{"formula": "MgCd2ZnTe4", "sg": "R3m", "xc": "r²SCAN", "a-axis length [angstrom]": 9.076, "unit-cell edge length c [angstrom]": 44.65}
{"formula": "InGaAl2N4", "sg": "Amm2", "case": "As_N center (next to 2 Al and 2 Ga), 1/32 substitution", "xc": "r²SCAN", "ΔE_sub [eV]": 2.2}
{"formula": "PdAl", "case": "thin (110)-oriented layer, ~10 Å thick, outermost Al replaced by Ga", "xc": "PBEsol", "average nearest-neighbour interatomic distance [angstrom]": 2.526, "geometric thickness (center to center of the outermost atoms) [angstrom]": 9.734, "distance from a substituted site to the nearest host atom in the film [angstrom]": 2.568}
{"formula": "Lu12AsPS8", "sg": "Amm2", "xc": "HISS", "average volume per atom [Å³/atom]": 21}
{"formula": "HfZr3Al2", "sg": "P-3m1", "xc": "PET-OMAD-S (machine-learned potential)", "Hill-averaged shear modulus GH [GPa]": 52.11, "Hill-averaged Young's modulus [GPa]": 133.4, "highest Γ-point phonon frequency of the simulation cell [cm^-1]": 304.4, "alloy formation enthalpy from the P63/mmc parent compounds Zr2Al and Hf2Al [meV atom⁻¹]": -4.583, "VRH Poisson's ratio": 0.280, "polycrystalline longitudinal sound velocity [km/s]": 4.907}
{"formula": "CsAgCl3", "sg": "I4/mmm", "case": "C_i^0 center, periodic cell with 40 atoms", "xc": "PBEsol", "mean density of states in a window of roughly ±0.4 eV centred on EF [states/eV per atom]": 0.239}
{"formula": "aluminum selenide", "sg": "P3m1", "case": "free-standing 2D crystal, 2-layer-thick film", "xc": "LDA", "remark": "doubtful: the smearing may have much effect on the result", "E_vac − E_CBM [eV]": 6.6}
{"formula": "BaY2Ag3", "sg": "P4/mmm", "case": "(110) surface, 5.2 Å film", "xc": "HSE06", "electron work function [eV]": 2.7}
{"formula": "Hf3Pt2NiAl3", "sg": "P31m", "case": "neutral Pt vacancy, 27-atom cell", "xc": "r²SCAN", "mean density of states in a window of roughly ±0.4 eV centred on EF [states/eV per atom]": 0.347}
{"formula": "Ba2SbH", "sg": "P4/nmm", "xc": "PBEsol", "hole effective mass (harmonic mean over directions) [mₑ]": 0.269}
{"formula": "Ta4Mo3Ir", "sg": "Pmmm", "case": "V_Ta^0 center (next to 8 Mo), periodic cell with 32 atoms", "xc": "PBEsol", "mean density of states in a window of roughly ±0.4 eV centred on EF [states/eV per atom]": 0.669}
{"formula": "IrNiGe2Si2", "sg": "R-3m", "xc": "r2SCAN+rVV10", "mean density of states in a window of roughly ±0.4 eV centred on EF [states/eV per atom]": 0.278}
{"formula": "Cr3GeC", "sg": "Cmcm", "case": "neutral C-on-Ge antisite, 30-atom cell", "xc": "PBEsol", "mean density of states in a window of roughly ±0.4 eV centred on EF [states/eV per atom]": 0.964, "spin polarisation near the Fermi level [%]": 6.83, "cell spin magnetic moment [μB]": 4.26, "largest local magnetic moment (spin contribution) [μB]": 1.128}
{"formula": "AlInCu", "sg": "Ima2", "xc": "PBEsol", "mean density of states in a window of roughly ±0.4 eV centred on EF [states/eV per atom]": 0.351, "alloy formation enthalpy from the I4/mcm parent compounds Al2Cu and In2Cu [meV atom⁻¹]": 63.35}
{"formula": "Cd5STe3Se", "sg": "Cm", "xc": "r²SCAN", "average volume per atom [Å³/atom]": 26}
{"formula": "Hg6SeTe5", "sg": "P2", "case": "V_Te^0 center (site 1 of 3), periodic cell with 24 atoms", "xc": "r²SCAN", "theoretical largest energy gap near the Fermi level [eV]": 1.145, "theoretical highest occupied to lowest unoccupied eigenvalue gap [eV]": 1.145}